SrLaPd₂Sb₂ (P3̄m1)
functional: r²SCAN
remark: without LO-TO splitting
top zone-centre optical mode: 191 cm⁻¹